Compound, Symmetry, Theory, Average volume per atom [Å³/atom]
Ag2MnTeO6, "P-31c, #163", DFT (PBE), 13.2